Simulation summary

r2SCAN meta-GGA run on Ba9V2O8(PO4)4 (P-3m1), window: 120 400 finished: dominant Raman peak position (120–400 cm⁻¹ window) = 344 cm-1, Raman scattering efficiency of the strongest peak in the 120–400 cm⁻¹ range = 92.8 10⁻⁹ per cm and steradian, total Raman scattering efficiency in the 120–400 cm⁻¹ range (excluding LO modes) = 127.2 10⁻⁹ per cm and steradian, peak area of the strongest Raman mode in the 120–400 cm⁻¹ region normalized to the area of the entire spectrum = 28 %, highest zone-centre vibrational wavenumber excluding the longitudinal-optical (LO) shift = 1101 cm-1